| compound | case | functional | remark | result |
|---|---|---|---|---|
| gaseous tert-butylamine (tBuNH2) | C atom (bonded to 3 H and C; one of 3 alike), isolated molecule | all-electron r2SCAN ΔSCF on r2SCAN+rVV10 geometries | - | C 1s binding energy shift relative to C bonded to 4 H in gas-phase CH4 -0.51 eV |
| O(2×2)/Ru(0001) surface with hcp-site O at 1/4 ML coverage | C atom (in C8H13Pt; bonded to H, 2 C and Pt; one of 4 alike) of the adsorbed product of the step Pt(MeCp)Me3 → Pt(MeCp)Me2* + Me*, adsorbate coverage of 0.99 per nm² | r2SCAN ΔSCF on r2SCAN+rVV10 geometries | not checked against measurements; the product may have lower forms | core-level C 1s binding-energy shift (relative to C bonded to H, 2 C and Pt in gaseous Pt(MeCp)Me3, C-C 1.43 Å, C-Pt 2.33 Å, after adding the adsorbate-free surface's work function) -0.37 eV; initial-state part of the C 1s shift (relative to C bonded to H, 2 C and Pt in gaseous Pt(MeCp)Me3, C-C 1.43 Å, C-Pt 2.33 Å, after adding the adsorbate-free surface's work function) 1.68 eV; final-state (screening) part of the C 1s shift (relative to C bonded to H, 2 C and Pt in gaseous Pt(MeCp)Me3, C-C 1.43 Å, C-Pt 2.33 Å, after adding the adsorbate-free surface's work function) -2.05 eV |